r²SCAN+rVV10 with independent particles and HSE06's gap, where absorption reaches 1 per μm run on In8Te12S3 (C2/c) finished: absorption onset (α = 1 μm⁻¹) = 1.65 eV
r²SCAN+rVV10 run on orthorhombic MgAl₂As₂Se (Pmn2₁) finished: computed E_gap = 1.90 eV
r²SCAN run on NiP (Fm-3m), (310) surface, no spin finished: surface energy γ = 0.37 J m⁻²
r²SCAN+rVV10 run on Te3Se3 (Cm), (31-1) surface finished: surface energy γ = 0.14 J m⁻²
phonons alone in r²SCAN, at 300 K run on orthorhombic ScNbB₄ (Immm) finished: r2SCAN electron mean free path at room temperature = 27.5 nm
r²SCAN run on Li2CuVSe2S2 (Pmm2) finished: highest principal lattice thermal conductivity (LTC) at room temperature from an r2SCAN phonon BTE calculation = 8.83 W/(m·K)
GGA-PBEsol run on hexagonal NbB₄ (P6₃/mmc) finished: compression modulus = 259 GPa
r²SCAN with independent particles and r²SCANh's gap run on Ca3HgTi4O12 (P21/m), gap: own, wavelength: 589, thickness: 500 finished: variation of the optical absorption onset with polarisation = 0.05 eV, α at λ = 589 nm = 0.00 per μm, maximum theoretical power conversion efficiency (PCE) of a solar absorber layer 500 nm thick = 0.5 %, high-frequency dielectric constant ε_∞ in the independent-particle approximation = 5.43, V-number = 15.9
r²SCAN run on Pd9Zn10 (Immm) finished: cell volume per atom = 13.9 Å³/atom
r²SCAN run on monoclinic Cs₂Bi₂V₂MoO₁₂(010) surface (Cc) finished: E_vac − E_VBM = 5.93 eV
r²SCAN+U run on tetragonal Ac₂CuO₄ (P4/nmm) finished: compression modulus = 132 GPa
HSE06 run on orthorhombic Sr₂Bi₂O₅ (Pnma) finished: magnetic moment per atom = 0.00 Bohr magnetons per atom